DFT results

[B3LYP-D4/C-PCM with no outer waters] [Ti(C2O4)2(H2O)3](aq), pentagonal bipyramidal, singlet, ligand bound by 4 carboxyl O; ligand, in any protonation state: oxalate: length of the shortest bond between Ti and a carboxyl O of the ligand = 1.907 Å, max r(Ti–O) for bound carboxyl O = 2.045 Å, length of the shortest Ti–OH₂ bond = 2.087 Å, max. titanium–water bond length r(Ti–O_w) = 2.153 Å